Computed values

Compound & System & Theory & Remark & Electric potential of the vacuum above relative to the vacuum below at s = 0.06 Å [V] & Electric potential of the vacuum above relative to the vacuum below at s = 0.16 Å [V] & Electric potential of the vacuum above relative to the vacuum below at s = 0.25 Å [V] & Electric potential of the vacuum above relative to the vacuum below at s = 0.33 Å [V] & Electric potential of the vacuum above relative to the vacuum below at s = 0.41 Å [V] \\
\hline
single-layer AgBiP$_2$Se$_6$ with the CuInP$_2$S$_6$ structure & uniform polarization reversal at fixed lattice, starting with the dipole pointing up, s is the path length over all atoms & r2SCAN+rVV10 & not checked against measurements & 0.07 & 0.05 & 0.03 & 0.01 & 0.00 \\